First-principles data

r2SCAN+rVV10 gives the reaction Hf-O + NH3 → Hf-NH2 + H-O of one molecule with one Hf-O bond in vitreous HfO2 (for one representative 2.25 Å Hf–O bond, attacked Hf coordinated by 6 O, leaving O by 3 Hf, at 106° and 140° to the breaking bond) (remark: not checked against measurements; a learned potential made the glass; other bonds change too; the search is unsure in glasses with a metal) an encounter complex energy relative to the infinitely separated molecule and glass of 0.64 eV.

PBE0-D3(BJ) on r2SCAN+rVV10 geometries gives the reaction Si-O + HF → Si-F + H-O of one molecule with one Si-O bond in porous organosilicate glass (SiCOH) with a CH3:Si ratio of 2:3 (Si27C18O45H54 model) (attack at the Si of one SiO3C1 unit, 1.64 Å bond picked for low saddle-point energy, leaving O shared by 2 Si with a bridging angle of 128°) (remark: not checked against measurements; the glass is a bond-switching model) an encounter complex energy relative to the infinitely separated molecule and glass of -0.26 eV.

PBE0-D3(BJ) on r2SCAN+rVV10 geometries gives the reaction Si-CH3 + HBr → Si-Br + CH4 of one molecule with one Si-CH3 bond in amorphous Si36N22C28H54 (SiCN:H, [H] = 39 at.%) (a single typical 1.86 Å bond between the attacked Si (bound to 2 N, 2 C) and the leaving C (bound to 3 H, 1 Si, angles to the bond 110°, 111°, 112°)) (remark: not checked against measurements; the glass is a bond-switching model) an encounter complex energy relative to the infinitely separated molecule and glass of -0.33 eV.

rev-vdW-DF2 on r2SCAN+rVV10 geometries predicts that the reaction Si-O + H2O → Si-OH + H-O of one molecule with one Si-O bond in borophosphosilicate glass with three B and two P to 14 Si (modelled as Si28B6P4O75) (at one 1.62 Å bond picked as typical, with the attacked Si bonded to 4 O, and the leaving O to 2 Si at an angle of 143° to the bond) (remark: not checked against measurements; the glass is a bond-switching model) has an encounter complex energy relative to the infinitely separated molecule and glass of -0.19 eV.

rev-vdW-DF2 on r2SCAN+rVV10 geometries predicts that the reaction Si-C + H2 → Si-H + H-C of one molecule with one Si-C bond in H-free a-SiO_xC_y with 9 at.% C (cell composition Si42C10O64) (at a 1.92 Å scissile bond chosen as representative, where the attacked silicon has 2 O and 2 C ligands and the leaving carbon binds 4 Si, its other bonds at 100°, 110° and 113° to this one) (remark: not checked against measurements; the glass is a bond-switching model) has an encounter complex energy relative to the infinitely separated molecule and glass of 1.51 eV.

rev-vdW-DF2 on r2SCAN+rVV10 geometries gives the reaction Si-O + H2 → Si-H + H-O of one molecule with one Si-O bond in organosilicate glass (SiCOH) with one methyl group to each Si (modelled as Si22C22O33H66) (at one 1.63 Å bond picked as typical, with the attacked Si bonded to 3 O and 1 C, and the leaving O to 2 Si at an angle of 148° to the bond) (remark: not checked against measurements; the glass is a bond-switching model) an encounter complex energy relative to the infinitely separated molecule and glass of 0.03 eV.

PBE0-D3(BJ) on r2SCAN+rVV10 geometries gives the reaction Si-N + H2S → Si-SH + H-N of one molecule with one Si-N bond in hydrogenated amorphous silicon nitride (SiN:H) with 20% H (modelled as Si44N62H26) (at one 1.79 Å bond picked for a low transition state, with the attacked Si bonded to 1 H and 3 N, and the leaving N to 1 H and 2 Si at angles of 119° and 126° to the bond) (remark: not checked against measurements; the glass is a bond-switching model; includes a lasting rearrangement of the glass) an encounter complex energy relative to the infinitely separated molecule and glass of -0.17 eV.

r2SCAN+rVV10 predicts that the reaction B-C + HF → B-F + H-C of one molecule with one B-C bond in a-SiBCN containing 8 at.% H (Si28B24N54C8H10 cell) (one 1.59 Å bond picked for low TS energy, with 2 N and 1 C on the attacked B and 3 B and 1 Si on the leaving C, whose other bonds make 99°, 116° and 126° with the reacting bond) (remark: not checked against measurements; the glass is a bond-switching model; this glass's gap and easiest reactions may be those of defects) has an encounter complex energy relative to the infinitely separated molecule and glass of -0.82 eV.